Computed values

V_O defect in the interface region of HfO2 on GaN(0001), amorphous HfO2 on GaN(000-1) (N face), interface no. 2, 4.7 Å from the interface into the HfO2, site with 3 Hf nearest neighbours
functional: TASK
remark: one site in one model; one charge is only metastable; not converged with the cell's size; a lower structure may be missing; the same calculation in HSE06 missed its lab check
Et − Ev (+2/0), GaN: 3.30 eV

a Ga vacancy with added H near the interface of pseudomorphic Al0.25Ga0.75N on GaN(0001), 4.2 Å into the Al0.25Ga0.75N from interface 1, the Ga face, (0001), of GaN against Al0.25Ga0.75N
functional: HISS
remark: one site in one model; the defect moves or rebonds away from this site; a broken-symmetry spin state; the same calculation in HSE06 missed its lab check
Et − Ev (+4/+1), GaN: 0.72 eV

N vacancy with added H near the SiO2/GaN(1-100) interface, 0.5 Å from interface 1 on the GaN side
functional: HISS
remark: one site in one model; includes a wider rearrangement of the stack; its depth differs with its charge; the same calculation in HSE06 missed its lab check
Et − Ev (+2/+1), GaN: 2.76 eV
Et − Ev (+1/0), GaN: 3.20 eV

Si dangling bond with three N back-bonds plus an added O atom near the interface between Si3N4 and the polar faces of GaN, interface 2, GaN (000-1) (N face)/amorphous Si3N4, d = 1.0 Å into the Si3N4
functional: r²SCAN
remark: one site in one model; one charge is only metastable; a lower structure may be missing; the passivant also bonds to other atoms; the same calculation in HSE06 missed its lab check
Et − Ev (0/-1), GaN: 0.17 eV

Ga vacancy near the pseudomorphic Al0.5Ga0.5N/GaN(0001) interface, 1.0 Å into GaN from interface 1, Ga-polarity (0001) face of GaN touching Al0.5Ga0.5N, 4 bonds to N
functional: TASK
remark: one site in one model; one charge is only metastable; the defect moves or rebonds away from this site; a broken-symmetry spin state; the same calculation in HSE06 missed its lab check
Et − Ev (+2/+1), GaN: -0.39 eV

V_N defect in the interface region of Al2O3 on GaN(0001), depth 6.2 Å in the GaN, N-polar (000-1) face against Al2O3, interface 2
functional: TASK
remark: one site in one model; one charge is only metastable; the same calculation in HSE06 missed its lab check
Et − Ev (+3/+2), GaN: -0.08 eV
Et − Ev (+3/+1), GaN: -0.16 eV
Et − Ev (+2/+1), GaN: -0.24 eV

V_O defect in the interface region of Al2SiO5 on GaN(0001), amorphous Al2SiO5 on GaN(000-1) (N face), interface no. 2, 4.8 Å from the interface into the Al2SiO5, site with 3 Al nearest neighbours
functional: r²SCAN
remark: one site in one model; one charge is only metastable; not converged with the cell's size; the same calculation in HSE06 missed its lab check
Et − Ev (+1/0), GaN: 2.46 eV